First-principles data

| crystal | space group | theory | formation energy from the elements [eV/atom] |
|---|---|---|---|
| lithium chromium oxide Li5Cr3O8 | P43212 | r2SCAN+U | -2.27 |